Calculated properties

Zn$_{2}$SnAs$_{2}$I$_{2}$ (#115) | r2SCAN+rVV10 | density 5.23 g/cm³ | cohesive energy 2.70 eV/atom
Ti$_{3}$AlO (#221) | DFT (r2SCAN) (remark: the magnetic order is undecided) | largest atomic moment 0.28 μB | magnetisation 0.24 T | size of the spin polarisation at Fermi level 31 % | lead of parallel spins over the best other order 2.2 meV per magnetic atom
SbAsSe$_{3}$ (#160) | hybrid DFT (HSE06) | computed band gap 0.7 eV
Ca9Hg11O20 (P-1), (100) surface | DFT (r2SCAN) | surface energy 0.7 J/m2
CaZnPt$_{2}$O$_{6}$ (#65) | hybrid DFT (HSE06) | computed least direct gap 2.11 eV
YSc$_{2}$Ti$_{3}$B$_{12}$ (#191) | DFT (PBEsol) | resistivity at 300 K of a square wire 8 nm wide 16.9 μΩ cm
AlGeTe (R-3m) | r2SCAN+rVV10 | formation energy -0.3 eV/atom
Al6As4O15 (P-1) | DFT (r2SCAN) | formation energy -2.5 eV/atom
LuFe$_{3}$CoAs$_{12}$ (#148) | DFT (r2SCAN) | shear modulus 98 GPa | Young's modulus 234 GPa
ordered Sc$_{0.2}$Al$_{0.8}$N (#160), temperature: 300, grain: 20, mass of: Sc, mass: 69.7 | Boltzmann equation in r2SCAN, with Sc's mass set to 69.7 | mean lattice thermal conductivity in grains of 20 nm at 300 K by the Boltzmann equation in r2SCAN, with one element's mass changed 20.58 W/(m K)
TlCuHfS$_{3}$ (#62) | perturbation theory (r2SCAN) | electronic permittivity, as AMSET was given it 7.8
MgZnSi$_{2}$P$_{4}$ (#5) | an optimally tuned hybrid (PBE-based, with a spin-orbit correction) | computed excess of the least direct gap over the band gap, by the optimally tuned hybrid 0.00 eV